Calculated properties

PBEsol + Kubo-Greenwood predicts that randomly placed interstitial H atoms in TiSi2 (Fddd) (6.2 per 100 lattice sites, atoms at rest, averaged over directions) (remark: not checked against measurements; the extrapolation to zero broadening is over 20% unsure; may be somewhat high, as the method gives the perfect crystal a resistivity too) has a residual (zero-temperature) resistivity of 8.3 uOhm cm and a specific residual resistivity of the defects ρ0/c of 1.3 μΩ cm per % of sites.

r2SCAN + Kubo-Greenwood on PBEsol geometries predicts that S randomly substituted for Al in cubic RuAl (Pm-3m) (2.8 per 100 lattice sites, or 6% of the Al sites, atoms at rest, averaged over directions) (remark: not checked against measurements) has a residual (zero-temperature) resistivity of 9.4 uOhm cm and a specific residual resistivity of the defects ρ0/c of 3.3 μΩ cm per % of sites.